Formula  System  Theory  Remark  Result
dissociation of adsorbed CH3CH2I into adsorbed CH2CH2I and H on CH2CHCH2-precovered Rh(111) (3.0 CH2CHCH2 per nm²)  supercell area of 1.01 nm²  RPBE//rev-vdW-DF2  the reactant is unbound in this method, so this means little  transition-state energy relative to the adsorbed reactant 1.65 eV
HCOOH* → COOH* + H* on Ru(0001) already carrying 5.9 × 10¹⁴ O adatoms/cm²  supercell area of 1.02 nm²  RPBE//rev-vdW-DF2  the barrier may be too high, as the path starts above the reactants' lowest state  transition-state energy relative to the adsorbed reactant 1.15 eV; reverse barrier referenced to the products adsorbed separately 0.96 eV; E_TS(covered) − E_TS(clean), both relative to the gas phase 0.53 eV
Mo(acac)3* → Mo(acac)2* + acac* on O-precovered Mo(110) (9.1 O/nm²)  1.75 nm² cell, acac: acetylacetonate  rev-vdW-DF2  this method missed its lab check on clean surfaces' barriers; a lower path may have been missed  transition-state energy relative to the adsorbed reactant 0.23 eV; energy of the activated complex relative to the reactant in the gas phase -4.31 eV
the reaction O2* → 2 O* on Ir(111) precovered with 7.8 CO per nm²  1.03 nm² cell  optB88-vdW//rev-vdW-DF2  the same calculation in rev-vdW-DF2 missed its lab check on clean surfaces' barriers  transition-state energy relative to the adsorbed reactant 0.13 eV; reverse barrier referenced to the products adsorbed separately 2.26 eV; E_TS(covered) − E_TS(clean), both relative to the gas phase 0.31 eV